Calculated properties

Calculations on gaseous PhOMe⁻ (doublet, in loosely held pieces, anion of: anisole) with ωB97X-D3(BJ) (remark: the ion is at best metastable) yield a Hirshfeld charge on the O atom of -0.41 e and a Hirshfeld spin population on the O atom of 0.00.

With ωB97X-D3(BJ), we obtain for gaseous OCH2CF3 (name: 2,2,2-trifluoroethoxyl radical) a Hirshfeld charge on the O atom of -0.10 e, a Hirshfeld charge on the CH2 group of 0.15 e, a Hirshfeld charge on the C atom that bears no H of 0.20 e, a Hirshfeld charge on each F atom of -0.09 e, a Hirshfeld spin population on the O atom of 0.84 and a Hirshfeld spin population on the CH2 group of 0.16.

Calculations on gaseous HOBr⁺ (doublet, cation of: hypobromous acid) with ωB97X-D3(BJ) yield a Hirshfeld charge on the O atom of 0.01 e, a Hirshfeld charge on the H atom of 0.28 e, a Hirshfeld charge on the Br atom of 0.72 e, a Hirshfeld spin population on the O atom of 0.34, a Hirshfeld spin population on the H atom of 0.01 and a Hirshfeld spin population on the Br atom of 0.66.